{"compound": "Zn9Te2SeC9", "space_group": "P-62m", "method": "GGA-PBEsol", "E_f [eV per atom]": 0.80}
{"compound": "MoP2", "space_group": "Cmc21", "method": "optB88-vdW", "remark": "doubtful: it includes the strain energy of another functional's geometry", "E_f [eV per atom]": -0.51}
{"compound": "IrAgS4", "space_group": "P2/m", "method": "PET-MAD-S 1.6 (machine-learned potential)", "E_f [eV per atom]": -0.27}
{"compound": "Y2CoPd3", "space_group": "R-3m", "method": "GGA-PBEsol", "single-crystal elastic constant C13 [GPa]": 88.61, "single-crystal elastic constant C33 [GPa]": 231.7, "single-crystal elastic constant C44 [GPa]": 40.09, "largest atomic spin magnetic moment [μ_B]": 0.881, "ν_VRH": 0.332, "longitudinal wave speed cL in a polycrystal [km/s]": 4.738}